crystal, symmetry, case, method, "magnetic moment (per 16-atom cell, at 8.1% tensile strain) [μB]", "magnetic moment (per 16-atom cell, at 8.8% tensile strain) [μB]", "magnetic moment (per 16-atom cell, at 10% tensile strain) [μB]"
copper, "Fm-3m, #225", "ordered alloy formed by replacing 1 out of every 16 Cu atoms with Cr, neutral Cu15Cr cell of symmetry Im-3m, in tension along [110], other stresses relaxed", r2SCAN, 4.18, 4.18, 4.18